{"formula": "Na4BaSr3As4", "sg": "P-43m, No. 215", "xc": "DFT (PBEsol)", "refractive index difference n_e − n_o": 0.000}